Simulation summary

According to PBEsol, a (100) thin film of Zn2InAl2 (about 10 Å thick (on the ordered crystal's own axes), with Sn for the outermost In) has a calculated E_gap of 0.00 eV.
At the mTASK level, the AgTaO3 (100) surface (P4/mbm) (5.5 Å film) shows a calculated E_gap of 4.04 eV.
According to PBEsol, a (100) thin film of La3Pd (about 7 Å thick, with Ce for the outermost La) has a calculated E_gap of 0.00 eV.
At the MS2 level, SrSnF6 (R-3m) shows a calculated E_gap of 5.45 eV.
At the PBEsol level, LaGa3Al (I4mm) shows a calculated E_gap of 0.00 eV.
According to HSE03, the GaAl4P2Sb3 (010) surface (Cm) (4.2 Å film) has a calculated E_gap of 2.07 eV.
According to LDA, the PtPd4Cu4 (110) surface (I4/mmm) (11.4 Å film) has a calculated E_gap of 0.00 eV.
At the HISS level, the CaZnAs (001) surface (C2/m) (12.7 Å film) shows a calculated E_gap of 1.12 eV.
At the r2SCAN level, Na2LaTcN4 (C2) shows a calculated E_gap of 1.64 eV.
According to r2SCAN, the Ti3RhZn2 (110) surface (P4mm) (4.4 Å film) has a calculated E_gap of 0.00 eV.
According to HSE06, a (10-10) thin film of CsMo3Te3 (about 9 Å thick, with Na for the outermost Cs) has a calculated E_gap of 0.00 eV.
At the HSE06 level, the Ca2ZrO4 (010) surface (Pbam) (9.8 Å film) shows a calculated E_gap of 4.75 eV.
Experimentally, AuSn2 (Pbca) has a band gap of 0 eV (a metal, no gap). According to HSE06, AuSn2 (C2/c) has a calculated E_gap of 0.00 eV.
At the PBEsol level, the elpasolite K2NaCrF6 (110) surface (8.8 Å film) shows a calculated E_gap of 1.72 eV.
At the r2SCAN level, Sr2IrNiO6 (I4/m) (remark: doubtful) shows a calculated E_gap of 0.42 eV.
According to PBEsol+D3, the In3GaPAs3 (010) surface (Cm) (10.5 Å film) has a calculated E_gap of 0.88 eV.
According to LDA, HfTi2C2N (I4mm) has a calculated E_gap of 0.00 eV.
Experimentally, HGaO2 (α, Pnma) has an optical gap of 5.27 eV (direct allowed transition, sol-gel dip-coated film on quartz, UV-VIS absorption). At the HSE12 level, the (010) surface of α-HGaO2 (Pnma) (4.5 Å film) shows a calculated E_gap of 5.18 eV.
At the OFR2 level, the MgZrRh (100) surface (Pnma) (11.1 Å film) shows a calculated E_gap of 0.00 eV.
According to PBEsol, the (11-20) surface of LaFeSi2 (R-3m) (5.9 Å film) (remark: doubtful) has a calculated E_gap of 0.00 eV.
According to HSE06, the ScHfTaO6 (100) surface (P4_2nm) (7.2 Å film) has a calculated E_gap of 5.06 eV.
According to HSE06, the Pb4SnSSe4 (100) surface (I4/m) (9.5 Å film) has a calculated E_gap of 1.38 eV.
At the r2SCAN+rVV10 level, NiAg2Cu4 (I4mm) shows a calculated E_gap of 0.00 eV.
At the HSE06 level, the MgCd2STe2 (11-20) surface (P3m1) (11.0 Å film) shows a calculated E_gap of 2.32 eV.
At the HSE06 level, Li2CdGeSe3Te (Cm) shows a calculated E_gap of 2.00 eV.
According to HSE06, the (11-20) surface of AlBNP (P3m1) (4.7 Å film) has a calculated E_gap of 2.28 eV.
According to HSE06, Co3Ni5 (Cmmm) has a calculated E_gap of 0.00 eV.
According to HISS, a sheet of SrGe2P2 (R-3m) (2 layers) has a calculated E_gap of 0.39 eV.
According to LDA, a two-dimensional (2D) nanosheet of NbSeTe (R3m) (1 layer) has a calculated E_gap of 0.00 eV.
At the r2SCAN+D3(BJ)-ATM level, a two-dimensional (2D) nanosheet of ZrF4 (Ccce) (3 layers) shows a calculated E_gap of 6.28 eV.
According to HSE06, a (110) film of TiRu2Si (about 15 Å thick, with Sn for the outermost Si) has a calculated E_gap of 0.00 eV.
According to HSE06, a (100) thin film of Y4ScSb5 (about 14 Å thick ({310} on the underlying cubic axes)) has a calculated E_gap of 0.00 eV.